Compound & Space group & System & Method & Average bond length from Si to its 8 closest atoms [Å] & Average bond length from Ge to its 8 closest atoms [Å] \\
\hline
monoclinic PtNiSiGe & Pm, monoclinic & 1/1 superlattice & LDA & 2.542 & 2.550 \\